Simulation summary

crystal  space group  functional  result
Cs$_{2}$Co$_{2}$O$_{5}$  P1  r2SCAN+U  net magnetization 0.00 μ_B/atom
Al(OH)F$_{2}$  I4$_{1}$/amd  G0W0@r2SCAN  calculated G0W0+SOC direct band gap 10.49 eV; calculated energy difference between the lowest direct and fundamental quasiparticle gaps (G₀W₀ including spin–orbit coupling) 0.11 eV
U3Ni4Ge4  Immm  r2SCAN  volume 17.5 A^3/atom
Heusler MgNi$_{2}$Sb  -  r2SCAN  mismatch between the occupied Ni d states and those of Pd 0.82 eV